{"formula": "orthorhombic ordered AgIn0.5Al0.5O2", "sg": "Pbcn", "xc": "DFT (r2SCAN)", "density [g/cm³]": 6.87, "energy above competing phases [meV/atom]": 35, "cohesive energy [eV/atom]": 4.56}
{"formula": "V2NiCu", "sg": "P4/nmm", "xc": "DFT (r2SCAN)", "density [g/cm³]": 7.71, "energy above competing phases [meV/atom]": 60, "cohesive energy [eV/atom]": 4.55, "states at Fermi level [per eV per atom]": 0.82}
{"formula": "triclinic LiCa2CuNi6O16", "sg": "P1", "xc": "r2SCAN+U", "density [g/cm³]": 4.11, "energy above competing phases [meV/atom]": 93}
{"formula": "orthorhombic Al3Si", "sg": "Pmma", "xc": "DFT (r2SCAN)", "density [g/cm³]": 2.66, "energy above competing phases [meV/atom]": 26, "cohesive energy [eV/atom]": 3.83, "states at Fermi level [per eV per atom]": 0.27}
{"formula": "InZr3N5", "sg": "P63/mmc", "xc": "DFT (r2SCAN)", "density [g/cm³]": 6.80, "energy above competing phases [meV/atom]": 263, "cohesive energy [eV/atom]": 5.99}
{"formula": "tetragonal Hg4SiO4", "sg": "I41/a", "xc": "r2SCAN+rVV10", "density [g/cm³]": 9.57, "energy above competing phases [meV/atom]": 53, "cohesive energy [eV/atom]": 3.32}
{"formula": "tetragonal IrV2O6", "sg": "P42/mnm", "xc": "r2SCAN+U", "density [g/cm³]": 7.08, "states at Fermi level [per eV per atom]": 0.179}
{"formula": "monoclinic NbCo2CdP3", "sg": "Pm", "xc": "r2SCAN+rVV10", "density [g/cm³]": 6.93, "energy above competing phases [meV/atom]": 58, "cohesive energy [eV/atom]": 4.67, "states at Fermi level [per eV per atom]": 0.39}